First-principles data

When TiNbAu intermetallic [P4/nmm, #129] (under 4 GPa) is calculated with DFT (r2SCAN), the change in cell volume is -2.361 %.
We ran r²SCAN+rVV10 on lead monoxide [Pnma, #62] (under 3 GPa) and found that its change in cell volume is -7.935 %.
We ran DFT (r2SCAN) on Zn₂RbBO₃Cl₂ [R32, #155] (under 3 GPa) and found that its change in cell volume is -9.413 %.
When YPd₂Al intermetallic [P6₃/mmc, #194] (under 6 GPa) is calculated with DFT (r2SCAN), the change in cell volume is -4.691 %.
When ReMoS3Te [P3m1] (at 3 GPa) is calculated with r²SCAN+D3(BJ), the change in cell volume is -4.884 %.
We ran DFT (r2SCAN) on vanadium ruthenium cobalt silicide (VRuCoSi₃) [R3m, #160] (under 3 GPa) and found that its change in cell volume is -1.510 %.
When barium bismuth zirconium oxide (BaBi₂ZrO₆) [R3̄, #148] (under 3 GPa) is calculated with DFT (r2SCAN), the change in cell volume is -4.293 %.
When lanthanum magnesium zinc nitride (La₂MgZnN) [P4/mmm, #123] (under 4.5 GPa) is calculated with DFT-PBEsol, the change in cell volume is -5.451 %.
We ran hybrid DFT (HSE06) on ordered Mg₀.₅Zn₀.₅S₀.₇₅Te₀.₂₅ [P3m1, #156] (under 4 GPa) and found that its change in cell volume is -6.017 %.
When Sb₂Se₂Te [R3̄m, #166] (under 6 GPa) is calculated with r²SCAN+D3(BJ), the change in cell volume is -10.70 %.
We ran DFT (r2SCAN) on ordered Hg₀.₂₅Zn₀.₇₅Se₀.₂₅Te₀.₇₅ [R3m, #160] (under 1 GPa) and found that its change in cell volume is -1.927 %.
When YV₂Ga₂ intermetallic [I4/mmm, #139] (under 20 GPa) is calculated with DFT (r2SCAN), the change in cell volume is -12.46 %.
We ran DFT (r2SCAN) on AuZn₅ intermetallic [P6̄2m, #189] (under 2.5 GPa) and found that its change in cell volume is -2.110 %.
We ran DFT (r2SCAN) on ordered AlP₀.₂Sb₀.₈ [R3m, #160] (under 3 GPa) and found that its change in cell volume is -4.437 %.
We ran DFT (r2SCAN) on ordered Sc₀.₂₅Ga₀.₂₅Al₀.₅N [P4mm, #99] (under 2 GPa) and found that its change in cell volume is -0.825 %.
When MgCsSbBr₆ [P312, #149] (under 3 GPa) is calculated with DFT (r2SCAN), the change in cell volume is -16.81 %.
We ran r²SCAN+D3(BJ) on Sb₂S₂Se [R3̄m, #166] (under 3 GPa) and found that its change in cell volume is -6.497 %.
We ran DFT (r2SCAN) on Al₂CS [P4̄m2, #115] (under 3 GPa) and found that its change in cell volume is -2.301 %.
We ran DFT (r2SCAN) on Al2BPAs2 [P3m1] (at 6 GPa) and found that its change in cell volume is -5.903 %.
When ordered TlGaS₁.₅Te₀.₅ [P3m1, #156] (under 1.5 GPa) is calculated with r²SCAN+D3(BJ), the change in cell volume is -4.465 %.
We ran DFT (r2SCAN) on La4Sc [R-3m] (at 0.5 GPa) and found that its change in cell volume is -1.861 %.
We ran DFT (r2SCAN) on HfZr2SiO8 [I-42m] (at 15 GPa) and found that its change in cell volume is -5.555 %.
When Al₆P₅As [P3m1, #156] (under 1.5 GPa) is calculated with DFT (r2SCAN), the change in cell volume is -1.627 %.
We ran DFT (r2SCAN) on Al₃AsSb₂ [P3m1, #156] (under 0.5 GPa) and found that its change in cell volume is -0.806 %.
We ran DFT (r2SCAN) on ordered Mg₀.₅Cd₀.₂₅Zn₀.₂₅O [P4̄m2, #115] (under 8 GPa) and found that its change in cell volume is -5.422 %.
We ran hybrid DFT (HSE06) on ordered Hg₀.₅Zn₀.₅Te [I4̄2d, #122] (under 4.5 GPa) and found that its change in cell volume is -8.058 %.
We ran DFT (r2SCAN) on magnesite (magnesium carbonate) (under 15 GPa) and found that its change in cell volume is -9.657 %.
When Ga4NAs2Sb [I-42m] (at 0.5 GPa) is calculated with hybrid DFT (HSE06), the change in cell volume is -0.581 %.
When NiCuIn₄ intermetallic [P4/mmm, #123] (under 6 GPa) is calculated with DFT (r2SCAN), the change in cell volume is -6.007 %.
We ran hybrid DFT (HSE06) on magnesium gold gallium selenide (Mg₂AuGaSe₄) [I4̄2m, #121] (under 2 GPa) and found that its change in cell volume is -3.300 %.
When Ag2CdSe4 [I41/a] (at 8 GPa) is calculated with DFT (r2SCAN), the change in cell volume is -11.53 %.
When IrPt2Al2 [P-3m1] (at 5 GPa) is calculated with DFT (r2SCAN), the change in cell volume is -2.303 %.